r2SCAN gives monoclinic Cs<sub>3</sub>Ge<sub>2</sub>BO<sub>7</sub> (#15) a mean electron mass of 0.44 electron masses.

r2SCAN+rVV10 gives rhombohedral Rb<sub>2</sub>CdSnCl<sub>6</sub> (#148) a mean electron mass of 0.41 electron masses.

r2SCAN+rVV10 gives orthorhombic Ca<sub>5</sub>Si<sub>2</sub>Te<sub>2</sub> (#64) a mean electron mass of 0.94 electron masses.

r2SCAN+rVV10 predicts that triclinic C<sub>10</sub>H<sub>7</sub>O<sub>5</sub>W (#2) has a mean electron mass of 4.90 electron masses.

r2SCAN predicts that monoclinic CaZrSi<sub>6</sub>O<sub>15</sub>·2H<sub>2</sub>O (#12) has a mean electron mass of 3.10 electron masses.

r2SCAN+rVV10 predicts that orthorhombic RbLuMnS<sub>3</sub> (#63) has a mean electron mass of 2.90 electron masses.

r2SCAN+U predicts that trigonal CrSbPoO<sub>6</sub> (#163) has a mean electron mass of 0.66 electron masses.

r2SCAN+U gives tetragonal SrGdCoO<sub>4</sub> (#107) a mean electron mass of 1.10 electron masses.

r2SCAN+rVV10 gives orthorhombic InF (indium monofluoride) (#39) a mean electron mass of 0.32 electron masses.

r2SCAN+rVV10 gives Ag2TeS (P1) a mean electron mass of 0.38 electron masses.

r2SCAN+U gives tetragonal FePaSi<sub>2</sub>O<sub>8</sub> (#119) a mean electron mass of 25.00 electron masses.

r2SCAN predicts that rhombohedral CsSr<sub>2</sub>AtO<sub>6</sub> (#146) has a mean electron mass of 1.20 electron masses.

r2SCAN predicts that rhombohedral BaSr<sub>2</sub>Np<sub>3</sub>N<sub>8</sub> (#160) has a mean electron mass of 4.60 electron masses.

r2SCAN+U gives orthorhombic Y<sub>3</sub>MnO<sub>7</sub> (#20) a mean electron mass of 1.90 electron masses.

r2SCAN gives Sr2Pt3O8 (C2/m) a mean electron mass of 2.30 electron masses.

r2SCAN+rVV10 predicts that rhombohedral Cs<sub>6</sub>RaBr<sub>8</sub> (#148) has a mean electron mass of 0.40 electron masses.

r2SCAN+rVV10 predicts that rhombohedral K<sub>4</sub>NdDy<sub>3</sub>Te<sub>8</sub> (#166) has a mean electron mass of 0.52 electron masses.

r2SCAN predicts that orthorhombic RhF<sub>4</sub> (rhodium tetrafluoride) (#43) has a mean electron mass of 5.80 electron masses.

r2SCAN+rVV10 gives AuScTe2 (P-421m) a mean electron mass of 0.50 electron masses.

r2SCAN+rVV10 predicts that monoclinic PbHgBr<sub>4</sub> (#12) has a mean electron mass of 0.55 electron masses.

r2SCAN+rVV10 predicts that Pd2Se3 (Pmmn) has a mean electron mass of 0.75 electron masses.

r2SCAN+rVV10 gives C13H14ClN (P21) a mean electron mass of 4.60 electron masses.

r2SCAN+rVV10 predicts that tetragonal K<sub>4</sub>AgCl<sub>6</sub> (#128) has a mean electron mass of 1.80 electron masses.

r2SCAN predicts that rhombohedral Bi<sub>6</sub>CrO<sub>12</sub> (#148) has a mean electron mass of 1.50 electron masses.